Calculated properties

| crystal | case | method | remark | result |
|---|---|---|---|---|
| α-cristobalite SiO2(101) slab bearing 4.9 single silanols (≡Si-OH) per square nanometer of surface | band of the C-H stretch of CH3 bonded to C (mixed with the antisymmetric C-H stretch of CH2 bonded to C and Zn; one mode per cell) at the reacting site after the step Hf-O-H* + ZnEt2 → Hf-O-ZnEt* + C2H6 (earlier: HfCl4 binds at O-H and loses Cl as HCl, then H2O replaces the grafted group's Cl with OH, releasing HCl (three times)), supercell cross-section 1.6 nm² | DFT (PBEsol) | not checked against measurements; another conformer than in r2SCAN+rVV10; the product may have lower forms; rough, from few k-points | in-plane IR intensity per cell (x + y) 2.1 km/mol |
| bare Ir(111) | band of the bend of IrH bonded to 9 Ir (the higher in wavenumber of 2 such; one mode per cell) at the reacting site before the step C5H5* + H* → CpH (earlier: CpH dissociates at a bond to H), 1.0 nm² cell | DFT (PBEsol) | not checked against measurements | per-cell infrared absorption intensity for light polarized normal to the surface 0.1 km/mol |
| clean Ru(0001) | band of the antisymmetric stretch of H bonded to Ru and Si (mixed with the bend of SiH bonded to three Ru; symmetric stretch of H bonded to Ru and Si; one mode per cell) at the reacting site before the step SiH3* → SiH2* + H* (earlier: SiH4 dissociates at its bond to H), supercell cross-section 1.0 nm² | rev-vdW-DF2 | not checked against measurements; other bonds also changed, which the equation doesn't show | per-cell infrared absorption intensity for light polarized normal to the surface 4.6 km/mol |
| β-Si3N4(0001) with 6.0 NH2 and 6.0 NH per nm² | band of the symmetric Mo-Cl stretch of Cl bonded to Mo (one mode per cell) at the reacting site before the step N-MoCl4* + NH3 → N-MoCl3(NH2)* + HCl (earlier: MoCl5 binds at N-H and loses Cl as HCl; one surface proton had also moved), 1.5 nm² cell | DFT (PBEsol) | not checked against measurements; less sure, as it couples to atoms that were held | per-cell infrared absorption intensity for light polarized normal to the surface 13 km/mol |
| a-InGaZnO4 with 6.9 surface OH sites per nm² | band of the O-H stretch of weakly hydrogen-bonded OH bonded to Ga and In (one mode per cell) at the reacting site before the step O-Si(SiCl3)Cl2* + H2O → O-Si(SiCl3)Cl(OH)* + HCl (earlier: Si2Cl6 binds at O-H and loses Cl as HCl; SiCl3 = trichlorosilyl), supercell cross-section 1.2 nm² | rev-vdW-DF2 | not checked against measurements; one small patch, and a learned potential made the glass | per-cell infrared absorption intensity for light polarized normal to the surface 47 km/mol |
| cubic (zinc-blende) ZnS(110) with H2S adsorbed two-thirds molecularly and one-third dissociatively as SH and H, at one molecule per surface Zn site | band of the rock of SH2 bonded to Zn (mixed with the wag of SH2 bonded to Zn; the higher in wavenumber of 2 such; one mode per cell) at the reacting site after the step S-H* + MoO2Cl2 → S-MoO2Cl* + HCl, supercell cross-section 1.2 nm² | DFT (PBEsol) | not checked against measurements; the product may have lower forms; rough, from few k-points | in-plane IR intensity per cell (x + y) 20 km/mol |
| clean Mo(110) | band of the antisymmetric deformation of CH3 bonded to C (one mode per cell) at the reacting site before the step Et* → CH2=CH2* + H* (earlier: Et is adsorbed alone), supercell cross-section 1.1 nm² | rev-vdW-DF2 | not checked against measurements | per-cell infrared absorption intensity for light polarized normal to the surface 0.0 km/mol |
| Si(100)-(2×1), with one OH and one H on each dimer, and every OH on the same side of the row | band of the scissor of CH2 bonded to C and N (mixed with the antisymmetric deformation of CH3 bonded to C; antisymmetric deformation of CH3 bonded to N; 2 modes per cell) at the reacting site after the step O-H* + Hf(NEtMe)4 → O-Hf(NEtMe)3* + HNEtMe, 1.2 nm² cell | DFT (PBEsol) | not checked against measurements; the product may have lower forms | per-cell infrared absorption intensity for light polarized normal to the surface 0.2 km/mol |